Task: estimate the transition-state theory on r2SCAN+rVV10 result for the etch step (*Si)2(*SiH)Si• + Cl2(g) → (*Si)2(*SiH)SiCl + Cl(g) (the dangling bond taking Cl from Cl2) on (2×1) Si(100) with one hydrogen atom chemisorbed on each atom of the surface dimers (1.18 nm² cell) (remark: this method missed its lab check on barriers; semilocal DFT tends to lower or remove radicals' barriers).
Answer: base-10 logarithm of the first-order rate constant in s⁻¹ for reaction of the adsorbed reactant at 25 °C 10.4, base-10 logarithm of the first-order rate constant in s⁻¹ for reaction of the adsorbed reactant at 250 °C 11.1 and base-10 logarithm of the first-order rate constant in s⁻¹ for reaction of the adsorbed reactant at 600 °C 11.6

Q: What does transition-state theory on HSE06-D3(BJ)//r2SCAN+rVV10 give for the reaction N (adatom) + Si (top layer) → N (top layer) + Si (adatom) (an adatom's exchange into the top layer) on clean (2×1)-reconstructed Si₀.₇₅Ge₀.₂₅(001) under −1.0% epitaxial strain, matched to Si (2.36 nm² cell) (remark: not checked against measurements; may be too high, as neighbouring dimers tilt alike at a saddle; one random arrangement of the alloy)?
A: The log10 of the rate constant in s⁻¹ at 400 °C is 6.4, the log10 of the rate constant in s⁻¹ at 600 °C is 7.9, the log10 of the rate constant in s⁻¹ at 800 °C is 8.9 and the log10 of the rate constant in s⁻¹ at 1000 °C is 9.5.